harmonic transition-state theory on r2SCAN+rVV10//rev-vdW-DF2 gives the reaction Ti(N(CH3)2)2Cl2* → Ti(N(CH3)2)Cl2* + N(CH3)2* on Si-terminated C54-TiSi2(111) precovered with 13.9 H per nm² (1.36 nm² cell) (remark: the same calculation in rev-vdW-DF2 missed its lab check on clean surfaces' barriers; the surface itself rearranges; the layer rearranges into a higher form than its reference, and a lower one may exist; may include a further rebuilding of the surface; getting through the layer probably has a higher barrier; may be too fast, as any rise to the separated fragments isn't counted) a log10 of the forward rate constant in s⁻¹ at 200 °C of 6.7, a log10 of the forward rate constant in s⁻¹ at 300 °C of 7.0, a log10 of the forward rate constant in s⁻¹ at 400 °C of 7.3 and a log10 of the reactive sticking probability at 300 °C, assuming no blocking by the layer of -5.3.

LAK ΔSCF on r2SCAN geometries predicts that an O atom (of a hydroxyl; neighbours In at 2.15 Å (which has 6 O), In at 2.16 Å (6 O); H at 0.969 Å; 0.97 Å from the defect) at interstitial H (charge +1; as a hydroxyl; nearest metals In at 2.5 Å, In at 2.6 Å, In at 2.8 Å, Ga at 2.9 Å and In at 3.0 Å) in amorphous In-Ga oxide (In:Ga = 2:1) (remark: a learned potential made the glass; includes a lasting rearrangement of the glass; without the cell's charged background, about 0.2 eV higher per unit of positive charge) has an O 1s chemical shift in binding energy, referenced to the average of all O sites in the defect-free film of 1.71 eV.

LAK on r2SCAN geometries predicts that an O atom (bonded to 4 Ga at 1.89 to 2.12 Å) in amorphous indium gallium zinc oxide with an atomic ratio of In:Ga:Zn = 1:4:1 (quenched, defect-free, sample ID 8) (remark: such values missed their lab check; a learned potential made the glass) has an oxygen-17 quadrupolar coupling C_Q of 1.81 MHz.

r2SCAN+rVV10 gives the band of the Si-O stretch of O bonded to Si and Zn (one mode per cell) at the reacting site after the step O-SiMe3* + ZnEt2 → O-ZnEt* + SiMe3Et (earlier: SiMe3(NMe2) binds at O-H and loses NMe2 as HNMe2) on α-cristobalite SiO₂(101) with a single-silanol density of 4.9 nm⁻² (1.6 nm² surface cell) (remark: not checked against measurements; the product may have lower forms) an absolute IR intensity A per cell (E-field perpendicular to the surface) of 180 km/mol.

HSE06 (partly with r2SCAN force constants) + T-matrix and Boltzmann transport predicts that fluorine at an interstitial site (Fᵢ) in α-Ga₂O₃ (direction-averaged, q = -1, n_def = 1e20 cm⁻³, carrier-phonon scattering not included) (remark: the same calculation in r2SCAN missed its lab check on dopants that give free carriers; the defect's scattering is probably a little low) has a LTC at room temperature with the defect modelled as massless and altering only the interatomic force constants of 13.8 W m⁻¹ K⁻¹.

hybrid DFT (HSE06) predicts that iridium incorporated on the aluminum sublattice (Ir_Al) in α-Al₂O₃ in R3̄c (charge +1, spin 1/2, about C3 symmetry, nucleus: Al with 6 O at 1.81 to 2.07 Å, 2.72 Å from the atom with the most spin) (remark: the isotropic part lacks core polarization) has a ²⁷Al Fermi contact coupling A_iso of 4.88 MHz and a b(²⁷Al) = (A_∥ − A_iso)/2 of 1.12 MHz.

TASK on r2SCAN geometries predicts that InSb (F-43m) with Se on 3.12% of the Sb sites (4.5×10²⁰ cm⁻³) (periodic array of neutral dopants, at the undoped r2SCAN+rVV10 lattice, no spin-orbit coupling) (remark: not checked against measurements) has a change in VBM energy due to doping, with the host atom cores as reference of -0.073 eV, an unfolded spectral weight of the valence band maximum of 97 %, a Se character at the top of the valence band of 1.0 %, a ΔE_CBM (doped minus undoped, host cores aligned) of -0.174 eV, a Bloch character retained by the conduction band edge of 92 % and a proportion of the CBM wavefunction residing on Se of 1.9 %.

hybrid DFT (HSE06) gives titanium incorporated on the hafnium sublattice (Ti_Hf) in HfO₂ in Pca2₁ (charge -2, spin 1, about C1 symmetry, nucleus: Hf with 7 O at 2.06 to 2.22 Å, 3.45 Å from the atom with the most spin) (remark: the electron may be partly the host's own) a spin density integrated over the atom's Voronoi cell of 0.007 electrons and a d contribution to the site's PAW-sphere spin magnetisation of 0.006 electrons.

LDA on r2SCAN+rVV10 geometries predicts that a shorted capacitor of polar (Pca21) HfO2 (001) between Mo(110) electrodes (8 cation planes thick, bcc Mo strained to fit the film, abrupt single-domain model, polarization counted from cubic fluorite, with 1/2 O added and 1/2 H added for each outermost cation at its top interface, polarized toward the top interface) (remark: not checked against measurements) has an E_z in the film (+z along the out-of-plane polarization) of -0.5 MV/cm.

r2SCAN+rVV10//rev-vdW-DF2 gives the elementary step MoBr₄* → MoBr₃* + Br* on H-covered Mo(110) with 10.7 preadsorbed H atoms per nm² (supercell area of 1.12 nm²) (remark: the same calculation in rev-vdW-DF2 missed its lab check on clean surfaces' barriers; the clean surface's value is doubtful) a transition-state destabilisation relative to the clean surface, both energies referenced to the gas (positive = less stable) of 2.22 eV.

ωB97X-D3(BJ) gives the insertion reaction PtCl₂(CO)₂ + GeH₂ → Pt(GeH₂Cl)Cl(CO)₂ in the gas phase a Pt–Cl bond distance (reacting bond, first reactant) of 2.28 Å, a Mayer bond order of the reacting Pt-Cl bond in the first reactant of 0.81 and a Hirshfeld partial charge on the Pt atom of the first reactant of 0.33 e.

r2SCAN ΔSCF on r2SCAN+rVV10 geometries gives a C atom (in a molecule with no bond to the surface; bonded to 2 O and C) of intact adsorbed EtCOOH on β-Si3N4(0001) with 6.0 NH2 and 6.0 NH per nm² (coverage 0.67 per nm²) (remark: not checked against measurements; less sure, as electrons probably drifted into a level that the hole pulls down) a ΔBE C 1s (ref. C bonded to 2 O and C in gas-phase EtCOOH) of -2.28 eV and a final-state (screening) part of the C 1s shift (relative to C bonded to 2 O and C in gaseous EtCOOH) of -1.25 eV.

rev-vdW-DF2 gives the band of the symmetric N-H stretch of weakly hydrogen-bonded NH2 bonded to Al (2 modes per cell) at the reacting site after the step N-H* + N-Hf(NH2)3* → (N)2Hf(NH2)2* + NH3 (earlier: HfCl4 binds at N-H and loses Cl as HCl, then NH3 replaces the grafted group's Cl with NH2, releasing HCl (three times)) on (NH₂ + H)/AlN(101̄0) at full coverage (one NH₂ atop each surface Al, one H atop each surface N) (0.9 nm² surface cell) (remark: the product may have lower forms) a mean bond length ⟨r⟩ of the stretching bonds of 1.021 Å.

r2SCAN with HSE06 band edges predicts that palladium incorporated on the boron sublattice (Pd_B) in c-BP (growth conditions chosen to minimise the dopant's formation energy, chemical potentials of -0.52 eV (Pd) and -0.48 eV (B) referenced to the elements) (remark: not checked against measurements) has a defect formation energy of the +2 charge state for E_F at the valence band edge of 2.94 eV, a defect formation energy of the +1 charge state for E_F at the valence band edge of 3.09 eV, a defect formation energy of the 0 charge state for E_F at the valence band edge of 3.94 eV, a defect formation energy of the -1 charge state for E_F at the valence band edge of 5.49 eV, a defect formation energy of the -2 charge state for E_F at the valence band edge of 8.08 eV and a formation energy with the Fermi level at midgap of 3.94 eV.

r2SCAN-D4//ωB97X-D3(BJ) predicts that the gas-phase conversion of SiCl₄ to SiCl₃OCH₂CH₃ via protonolysis by CH₃CH₂OH with release of HCl (remark: the same calculation in ωB97M-V missed its lab check on activation energies; part of the path wasn't followed, so the barrier may be higher) has an enthalpic barrier at 298 K from infinitely separated reactants along the singlet reaction path of 50.9 kJ/mol.

r2SCAN ΔSCF predicts that the complex formed by indium incorporated on the zinc sublattice and lithium incorporated on the zinc sublattice (In_Zn–Li_Zn) in wurtzite ZnO (charge 0, atom: In with 4 O at 2.02 to 2.10 Å, part of the defect) (remark: such values missed their lab check, which had only other elements) has a ΔE_B(In 3d) relative to In_Zn (q = +1) of -0.51 eV, an initial-state contribution to the In 3d core-level shift relative to substitutional In on the Zn site in charge state +1 of -0.53 eV and an In 3d XPS shift due to final-state effects (referenced to indium substituting for zinc in the +1 charge state) of 0.02 eV.

r2SCAN + T-matrix and Boltzmann transport predicts that interstitial As in zinc-blende GaP in F-43m (charge -1, no free-carrier scattering) (remark: this method missed its lab check on dopants that give free carriers; the defect's scattering is probably a little low) has a threshold defect concentration (10% decrease in lattice thermal conductivity κ_lat, 300 K) of 4.7e+17 per cm³ and a threshold defect concentration (50% decrease in lattice thermal conductivity κ_lat, 300 K) of 1e+19 per cm³.

a mean-field microkinetic model on rev-vdW-DF2 (worse than guessing on published processes) gives thermal ALD of Rh on Rh(211) from Rh(MeCp)(chd), then NH₃ (doses: 10 Pa for 2 s then 100 Pa for 10 s, with 5 s purges, chd: 1,3-cyclohexadiene) (remark: this model missed its lab check; every site acts as a step edge in the model; the precursor already loosens a ligand as it lands; the model has no sink for the precursor's carbon, so any that stays limits growth; by-products leave only because the model's crowding weakens their binding; self-limited growth, with solid C favoured; not yet steady; growth that counts as self-limited may still rise with the dose) a net per-cycle Rh growth at 100 °C of 0.43 atoms/nm².

HSE06-D3(BJ)//r2SCAN+rVV10 predicts that the ligand transfer F* + AlCl(CH3)2 → CH3* + AlFCl(CH3), which hands CH3 to a top Ti atom (originally bonded to 4 O and 2 F) on anatase TiO₂(101) fluorinated to 10.3 F per nm² (1.16 nm² supercell) (remark: not checked against measurements; its electronic state is in doubt; the path was followed in a higher electronic state) has a pre-reaction adsorption energy, negative for a bound state of -0.71 eV.

harmonic transition-state theory on RPBE//rev-vdW-DF2 predicts that decomposition of SiHCl₃* to SiHCl₂* + Cl* on Co/Si-terminated CoSi(100) preloaded with 1.9 (Cp)/nm² (supercell area of 1.56 nm²) (remark: any barrier to entering the layer is left out; DFT didn't follow the whole path) has a log10 of the reactive sticking probability at 300 °C, assuming no blocking by the layer of -11.0.

ωB97M-V/SMD//B3LYP-D4 predicts that the second transition state for cleavage of the Si–O bond in the SiO₂ cluster model Si(OH)₃-OSi(OSiH₃)₃ by OH⁻ in water (3 further explicit waters, etchant at 1 mol/L, associative path; at this point: Si-O breaks) has a Wiberg bond index of the Si–O bond to the leaving group of 0.24, an IAO net charge q(Si) of the central atom of 1.89 e and a net atomic charge of the leaving O from IAO population analysis of -1.04 e.

DFT (PBEsol) gives the band of the Si-H stretch of SiH bonded to three Si (one mode per cell) at the reacting site after the step AsH3(g) → AsH2* + H* (at an adatom and the nearest rest atom (bare Si and bare Si)) on adsorbate-free Si(111)-2×2 surface with adatoms (1.5 nm² surface cell) (remark: not checked against measurements; the product may have lower forms; rough, from few k-points) an in-plane IR intensity per cell (x + y) of 1.1 km/mol.

HISS predicts that the complex formed by phosphorus incorporated on the silicon sublattice and a silicon vacancy defect (P_Si–v_Si) in zinc-blende Si₀.₅Ge₀.₅ (chemically ordered alloy, total spin moment of 2 μ_B in the -1 charge state and 1 μ_B in the -2 charge state) (remark: the same atoms are lower as another defect; the spin is unsure; from an extrapolated curve; such barriers missed their lab check, and real ones can be far lower) has a classical activation energy for electron capture at charge -1, from the CC diagram of 0.00 eV and a ΔE_b for hole capture, q = -2 (classical, from potential energy curves along the configuration coordinate) of 1.36 eV.

r2SCAN+rVV10 predicts that initially bare a-InGaZnO₄ with 3.4 HF adsorbed per nm² (1.16 nm² supercell) (remark: a rebuilt layer, which a real surface needn't reach; from a provisional projection; one patch of a glass that a learned potential made) has a mean ICOHP of the intact back bonds to Ga, In, Zn before the modification (surface O bonded to 1 H of the added atoms) of -4.39 eV and a mean ICOHP of the intact back bonds to Ga, In, Zn after the modification (surface O bonded to 1 H of the added atoms) of -3.41 eV.

hybrid DFT (HSE06) predicts that the complex formed by fluorine incorporated on the oxygen sublattice and hydrogen at an interstitial site (F_O–Hᵢ) in periclase (MgO) (charge +1, spin 1/2, about C3v symmetry, nucleus: H with 4 Mg at 1.89 to 2.00 Å, 3 O at 1.92 to 1.93 Å and 1 F at 1.98 Å, part of the defect and with the most spin) (remark: this charge is never the stable one) has a weakest principal component of the ¹H hyperfine interaction of 1140 MHz, a ¹H A-tensor principal component of second-largest magnitude of 1140 MHz and a ¹H principal hyperfine coupling constant (largest in magnitude) of 1142 MHz.

PBEsol on HSE06 geometries gives interstitial Ta in zinc-blende GaAs in F-43m (charge +2, spin 3/2, about Td symmetry, nucleus: Ga with 4 As at 2.45 to 2.46 Å, 8.39 Å from the atom with the most spin, mean of 24 alike) (remark: the isotropic part lacks core polarization) an A_iso(⁶⁹Ga) of 2.02 MHz and a ⁶⁹Ga anisotropic hyperfine parameter b (A∥ = a + 2b) of 0.14 MHz.

ωB97M-V/C-PCM//B3LYP-D4 gives the H₂O₂-induced oxidation in water of the Ga–P linkage in a Ga(OH)₂(H₂O)–PH₂ cluster representing GaP (1 extra explicit H2O, 1 M etchant, multistep oxidation) (remark: this method missed its lab check; includes the metal's uptake of water; the metal may hold too few waters) a ΔG(separated reactants → reactant complex) at 25 °C of -3.0 kJ/mol, a ΔG_TS1 relative to the sum of the isolated reactants (Ga–O bond making, T = 25 °C) of 28.8 kJ/mol, a G(first intermediate) − G(separated reactants) at 25 °C (intermediate with the bond intact and a new non-water group on the metal) of 9.5 kJ/mol, a free energy of the second transition state (3 hydrogen transfers) with respect to the isolated reactants at 25 °C of 74.4 kJ/mol, a ΔG of the second intermediate vs. separated reactants (bond intact, new ligand other than H2O on the metal, 25 °C) of 12.6 kJ/mol and a G_rel of the product complex (25 °C, reference: infinitely separated reactants) of -352.3 kJ/mol.

optB88-vdW//rev-vdW-DF2 gives the reaction SiH2Cl* → SiHCl* + H* on Sc/Si-terminated ScSi(010) (axes c < a < b) (remark: not checked against measurements; a pose with a barely broken bond is lower) an energy of reaction with all species adsorbed separately of 0.21 eV.

r2SCAN molecular dynamics gives the recoil ejection of N from the surface of N-modified Cu(111) (6.1 N nm⁻² added to the bare surface) (N sitting 0.16 Å below the top atom, 4-fold coordinated to substrate Cu, one run after a 6.124 eV kick straight out along the normal, lateral cell area 0.66 nm², 0 K) a PE gain (t = 86.74 fs) of 5.43 eV and a PE gain (t = 109.2 fs) of 5.52 eV.

DFT (r2SCAN) predicts that an In atom (bonded to 5 O; 3.86 Å from the defect) at an O vacancy (charge 0; the missing O was bonded to 1 In and 2 Zn; nearest metals Zn at 1.7 Å, In at 1.8 Å, Zn at 2.4 Å, In at 3.5 Å and In at 3.5 Å) in amorphous In-Zn oxide (In:Zn = 2:1) (remark: such values missed their lab check, which had only other elements; a learned potential made the glass; includes a lasting rearrangement of the glass) has a ¹¹⁵In C_Q of 307 MHz and a quadrupolar asymmetry of 0.52.

harmonic transition-state theory on r2SCAN+rVV10//rev-vdW-DF2 gives dissociation of adsorbed MoOI₂ into MoI₂* and O* on Si-terminated Mo₅Si₃(110) (remark: the same calculation in rev-vdW-DF2 missed its lab check on barriers; the saddle has no imaginary mode on a rigid slab) a log10 of the forward rate constant in s⁻¹ at 200 °C of 8.6, a log10 of the forward rate constant in s⁻¹ at 300 °C of 9.4, a log10 of the forward rate constant in s⁻¹ at 400 °C of 9.9 and a log10(k_rev/s⁻¹) at 300 °C, per site at unit coverages of 1.7.

ωB97X-D3(BJ) gives the transition state of the gas-phase addition Mo((CH3)3CN)2Cl2 + HI → Mo((CH3)3CNH)((CH3)3CN)Cl2I (singlet path) a magnitude of the imaginary vibrational frequency of 729 cm⁻¹ and a sum of Hirshfeld atomic charges Σq over the fragment from reactant 1 of 0.19 e.